First-principles data

Task: estimate the one-shot HSE06 on r2SCAN+rVV10 orbitals and geometries result for an unsupported 6-cation-layer Hf0.5Zr0.5O2 (101) slab cleaved from the tetragonal P42/nmc phase (indexed on a 3.6 × 3.6 × 5.2 Å cell, Hf and Zr in alternate planes, bare, doped with 1 Ta for Hf and 1 N for O per 45 Å² cell, dopants in the middle layers) (remark: not checked against measurements; the doped film is only metastable).
Answer: incorporation energy of Ta from monoclinic TaON, with monoclinic HfO2 as by-product 0.543 eV per Ta

Q: What does PBEsol on r2SCAN+rVV10 geometries give for an unsupported 6-cation-layer (001) slab cleaved from ferroelectric o-HfO2 (Pca21) (polar axis c, 1×2 cell, with 2 × (OH⁻ added on the positive face and H⁺ added on the negative face), doped with 1 Ta for Hf and 1 N for O per 52 Å² cell, dopants in the outermost cation layer at the polarization's negative face) (remark: not checked against measurements)?
A: The incorporation energy of Ta from monoclinic TaON, with monoclinic HfO2 as by-product is -0.530 eV per Ta.